{"formula": "B2 CoGa(110)", "case": "slab thickness = 8.2 Å", "xc": "WC", "remark": "doubtful: it includes the strain energy of another functional's geometry", "surface energy [J/m²]": 1.90}